methyl-functionalized amorphous SiO2 (model of SiOCH) with 2.8 Si-CH3/nm² and 1.4 OH/nm², (2,4-dimethylpentadienyl)(ethylcyclopentadienyl)ruthenium adsorbed on a full inhibitor layer of (dimethylamino)trimethylsilane (bound by SiMe3(NMe2) + H* → SiC3H9* + C2H7N; 0.7 per nm²), lateral cell area 1.45 nm², under 10 Pa of gas by transition-state theory on optB88-vdW//r2SCAN+rVV10 (remark: not checked against measurements; one patch of a glass that a learned potential made; the slab may have a lower form; with estimated vibrations) -> log10 of the equilibrium fractional coverage of the molecular (non-dissociated) precursor state at 250 °C, ignoring its reactions -7.0
clean W(110), tetraisopropoxohafnium adsorbed on a full inhibitor layer of acetic acid (bound by AcOH → C2H3O2* + ½ H2; 7.4 per nm²), less one molecule per cell,, lateral cell area 1.48 nm², under 10 Pa of gas by transition-state theory on optB88-vdW//r2SCAN+rVV10 (remark: not checked against measurements; with estimated vibrations) -> log10 of the equilibrium fractional coverage of the molecular (non-dissociated) precursor state at 250 °C, ignoring its reactions -7.1
clean Ru(0001), HfCl4 adsorbed on a full inhibitor layer of methanesulfonic acid (bound by MeSO3H → CH3SO3* + ½ H2; 5.7 per nm²), less one molecule per cell,, lateral cell area 1.57 nm², under 10 Pa of gas by transition-state theory on optB88-vdW//r2SCAN+rVV10 (remark: not checked against measurements; a better pose may have been missed; the inhibitors move aside, over an unknown barrier; with estimated vibrations) -> log10 of the equilibrium fractional coverage of the molecular (non-dissociated) precursor state at 250 °C, ignoring its reactions 0.0
amorphous Al2O3 with 7.2 OH/nm², MoCl5 adsorbed on a full inhibitor layer of 1-octanethiol (bound by OctSH + OH* → C8H17S* + H2O; 4.5 per nm²), less one molecule per cell,, lateral cell area 1.11 nm², under 10 Pa of gas by transition-state theory on optB88-vdW//r2SCAN+rVV10 (remark: not checked against measurements; one patch of a glass that a learned potential made; the slab has a lower form; with estimated vibrations) -> log10 of the equilibrium fractional coverage of the molecular (non-dissociated) precursor state at 400 °C, ignoring its reactions -6.2
amorphous Si3N4 surface with 4.3 NH2 and 4.3 NH groups per nm² after WCl5 reacts with N-H* to form N-WCl4* and release HCl, H2 adsorbed, lateral cell area 1.16 nm², under 10 Pa of gas by transition-state theory on ωB97M-V//r2SCAN+rVV10 (remark: not checked against measurements; one patch of a glass that a learned potential made; the slab has a lower form) -> log10 of the equilibrium fractional coverage of the molecular (non-dissociated) precursor state at 250 °C, ignoring its reactions -7.8
bare Cu(111), tricarbonyl(trimethylenemethane)ruthenium adsorbed on a full inhibitor layer of butylamine (bound by BuNH2 → C4H10N* + ½ H2; 6.1 per nm²), less one molecule per cell,, 1.48 nm² cell, gas at 10 Pa by transition-state theory on rev-vdW-DF2//r2SCAN+rVV10 (remark: not checked against measurements; with estimated vibrations) -> log10 of the equilibrium fractional coverage of the molecular (non-dissociated) precursor state at 250 °C, ignoring its reactions -10.3
amorphous HfO2 with 6.7 OH per nm², H2 adsorbed on a full inhibitor layer of ethanol (bound by EtOH + OH* → C2H5O* + H2O; 5.9 per nm²), 1.19 nm² cell, gas at 10 Pa by transition-state theory on rev-vdW-DF2//r2SCAN+rVV10 (remark: r2SCAN+rVV10 missed its lab check on layers' densities and losses; one patch of a glass that a learned potential made; the reference surface relaxed to a lower form) -> log10 of the equilibrium fractional coverage of the molecular (non-dissociated) precursor state at 250 °C, ignoring its reactions -8.9
clean Pt(111), MoO2Cl2 adsorbed on a full inhibitor layer of trimethoxy(propyl)silane (bound by Si(nPr)(OMe)3 → SiC6H15O3* + ½ H2; 1.8 per nm²), less one molecule per cell,, lateral cell area 1.67 nm², under 10 Pa of gas by transition-state theory on rev-vdW-DF2//r2SCAN+rVV10 (remark: not checked against measurements; with estimated vibrations) -> log10 of the equilibrium fractional coverage of the molecular (non-dissociated) precursor state at 400 °C, ignoring its reactions -2.5